Computed values

Crystal & Space group & System & Method & Remark & Result \\
\hline
3C-SiC & F-43m & Zn on Si's site, net spin 3 μB at charge +1 and 2 μB at charge 0 & HISS & the carrier changes its orbital on the way; such barriers missed their lab check, and real ones can be far lower & non-radiative electron-capture barrier by Marcus theory, starting from charge state +1 2.00 eV; ΔE_b for h⁺ capture (Marcus), initial charge state 0 0.01 eV \\
CuAl2 (copper dialuminide) & I4/mcm & vanadium diffusing by the vacancy mechanism, Al-site substitutional–vacancy pair, vacancy also on the Al site & r2SCAN meta-GGA & - & net Bader charge of the V atom in the transition state 0.64 e; V magnetic moment at the saddle point 2.41 μ_B; relaxation volume ΔV_rel at the transition state -1.3 Å3; minimum V-Cu distance at the transition state 2.66 Å; minimum V-Al distance at the transition state 2.67 Å \\
fluorine-terminated bixbyite-type In2O3(111) with a F surface density of 3.4 nm⁻² & - & ligand transfer F* + SiHCl(CH3)2 → Cl* + SiHF(CH3)2, which hands Cl to a top In atom (originally bonded to 3 O and 3 F), surface area of 1.78 nm² per cell & r²SCAN+rVV10 & the reagent may bind far more strongly at the surface's O & ZPVE correction to the activation barrier from the adsorbed state 0.00 eV; zero-point energy correction to the pre-reaction adsorption energy 0.03 eV \\
amorphous SiO2 with 4.1 OH per nm² & - & band of the rock of CH3 bonded to Si (mixed with the antisymmetric Si-C stretch of CH3 bonded to Si; the 3rd highest in wavenumber of 3 such; one mode per cell) at the reacting site after the step O-H* + SiMe3(NEt2) → O-SiMe2(NEt2)* + CH4, 1.5 nm² cell & GGA-PBEsol & such values missed their lab check in r2SCAN+rVV10; one small patch, and a learned potential made the glass; the product may have lower forms & harmonic frequency 666 cm^-1 \\
HfO2 (hafnium oxide) & Pca21 & C-C pair (CO–CO), charge +1, spin 1/2, on the O site with 4 Hf at a mean 2.18 Å and the O site with 4 Hf at a mean 2.18 Å, about C1 symmetry, nucleus: Hf with 5 O at 2.03 to 2.22 Å and 2 C at 2.23 to 2.26 Å, 2.23 Å from the atom with the most spin & HSE06 hybrid DFT & hardly checked against measurements for such a metal; the electron may be partly the host's own; the orbital term is left out, and may be large; the isotropic part lacks core polarization & isotropic hyperfine coupling constant of ¹⁷⁷Hf -27.1 MHz; dipolar ¹⁷⁷Hf hyperfine coupling constant T (A∥ = a_iso + 2T) 9.56 MHz \\
Co(CO)* on Al/Co-terminated CoAl(110) precovered with 6.6 CO/nm² & - & in-plane cell area 0.91 nm² & rev-vdW-DF2 & - & sum of net atomic Bader charges over the adsorbate -0.28 e; work function shift upon adsorption 0.07 eV; largest harmonic frequency of the adsorbed species 1988 cm^-1 \\
gas-phase silylation Ni(CH2CHCH2)Cp + Si2Cl6 → Ni(SiCl3)Cp + SiCl3CH2CHCH2 & - & - & PBE0-D3(BJ)//ωB97X-D3(BJ) & not checked against measurements; a far lower saddle may exist & relative enthalpy ΔH of the singlet TS in step 2 of 2 at 298 K (separated reactants as zero) 30.8 kJ mol⁻¹ \\
SiCl3* → SiCl2* + Cl* over Ni-terminated δ-Ni2Si(100) (axes b < a < c) in the presence of 13.4 Si per nm² & - & in-plane cell area 1.05 nm² & r²SCAN+rVV10//rev-vdW-DF2 & the same calculation in rev-vdW-DF2 missed its lab check on clean surfaces' barriers; the surface itself rearranges; the layer rearranges into a higher form than its reference, and a lower one may exist; the barrier may be too high, as the path starts above the reactants' lowest state; the saddle has no imaginary mode on a rigid slab & E_a of the reverse step, with the products adsorbed apart as the reference 1.76 eV \\
amorphous phase of In-Ga-Zn-O with 3:2:1 cation stoichiometry & - & In atom (bonded to 5 O; to 6 O without the defect; 3.60 Å from the defect) at interstitial H (charge -1; as a hydroxyl; nearest metals Ga at 2.4 Å, Ga at 2.5 Å, In at 2.6 Å, In at 2.9 Å and Ga at 3.3 Å) & r2SCAN meta-GGA & not checked against measurements; a learned potential made the glass; metals trap two of the electrons, and in HSE06 such forms are almost never as stable as charge +1; without the cell's charged background, about 0.2 eV higher per unit of positive charge; with the core hole its sign may differ & initial-state indium 1s core-electron binding energy minus its mean value in the film without defects 0.18 eV; In 1s binding energy shift in the initial-state approximation, relative to the same atom without the defect 0.05 eV \\
hydroxylated alpha-phase Al2O3 (0001) with 15.3 × 10¹⁴ bridging OH groups per cm² & - & F atom (in a molecule with no bond to the surface; bonded to H; accepting 2 H bonds from O, donating an H bond to O) of intact adsorbed HF, θ = 0.73 nm⁻² & r²SCAN+rVV10 & - & length of the F–H bond 1.02 Å; shortest H-bond length H···A (accepted from O) 1.97 Å; donated H-bond length (H···O) 1.38 Å; vertical distance above the highest heavy atom of the adsorbate-free surface 2.1 Å \\
C-type yttrium oxide & - & Zn substituting for Y (ZnY), 6-fold O-coordinated Y site, mean distance 2.28 Å, total magnetic moment 1 μB for q = 0 and 0 μB for q = -1 & HISS & the same atoms are lower as another defect; the host also self-traps holes; such values missed their lab check & vertical transition energy for radiative hole capture, initial charge state -1 0.37 eV; vertical photoionization energy for hole emission from charge state 0 3.03 eV \\
MoO2I2* → MoOI2* + O* on Mo(321) precovered with 10.8 O/nm² & - & in-plane cell area 1.11 nm² & harmonic transition-state theory on rev-vdW-DF2 & this method missed its lab check on clean surfaces' barriers; the barrier may be far too high, as the path may not begin at the reactant's lowest pose; the saddle has no imaginary mode on a rigid slab; the layer rearranges into a higher form than its reference, and a lower one may exist; may be too fast, as any rise to the separated fragments isn't counted & log10 of the probability of reaction per impinging gas molecule at 300 °C, provided the layer does not block it 0.0 \\
amorphous InGaZnO4 of low density (5.53 g/cm³) & - & O atom (bonded to 2 Ga and 1 Zn; 2.48 Å from the defect) at an O vacancy with one H 4.3 Å away (charge +1; as H on metal; the missing O was bonded to 3 Ga and 1 Zn; the metals nearest to the vacant site are Ga at 2.1 Å, Zn at 2.2 Å, Ga at 2.4 Å, Ga at 2.5 Å and Ga at 3.1 Å) & r2SCAN meta-GGA & such values missed their lab check; a learned potential made the glass; the structure isn't a minimum in HSE06 & C_Q(¹⁷O) 5.45 MHz; asymmetry parameter of the nuclear quadrupole interaction 0.56 \\
an In dangling bond (backed by two As and one O) with added F near the interface of Al2O3 on In-terminated InAs(001) & - & 0.5 Å into the InAs from interface 2, the lower cation-terminated (001) face of InAs against Al2O3 & r2SCAN meta-GGA & one site in one model; a nearby site is lower; a lower state of another sort isn't counted; the site was built around H, so may be tight; a lower structure may be missing; the passivant also bonds to other atoms; includes a wider rearrangement of the stack; not checked against measurements & energy gain upon attaching an isolated fluorine atom with the electron chemical potential at the VBM of InAs 4.21 eV; energy gain on capture of a neutral F atom from vacuum (Fermi level at the centre of the InAs gap, positive if exothermic) 4.21 eV; binding energy with respect to free atomic fluorine for a Fermi level at the InAs conduction-band edge (positive means favourable) 4.21 eV \\
amorphous In-Zn-O with In:Zn = 5:1 & - & O atom (bonded to 4 In; 3.34 Å from the defect) at interstitial H (charge -1; as a hydroxyl; nearest metals Zn at 2.5 Å, In at 2.7 Å, In at 2.9 Å, In at 2.9 Å and In at 3.1 Å) & r2SCAN meta-GGA & such values missed their lab check; a learned potential made the glass; it may ionize in a larger cell; metals trap two of the electrons, and in HSE06 such forms are almost never as stable as charge +1; includes a lasting rearrangement of the glass & C_Q(¹⁷O) 1.68 MHz; asymmetry parameter of the nuclear quadrupole interaction 0.74 \\
amorphous phase of In-Ga-Zn-O with 1:2:1 cation stoichiometry & - & O atom (bonded to 2 In, 1 Ga and 1 Zn; 3.06 Å from the defect) at interstitial H (charge -1; as a hydroxyl; nearest metals Ga at 2.5 Å, In at 2.7 Å, In at 3.0 Å, Ga at 3.1 Å and Zn at 3.1 Å) & r2SCAN meta-GGA & such values missed their lab check; a learned potential made the glass; it may ionize in a larger cell; metals trap two of the electrons, and in HSE06 such forms are almost never as stable as charge +1 & C_Q(¹⁷O) -1.94 MHz; asymmetry parameter of the nuclear quadrupole interaction 0.61 \\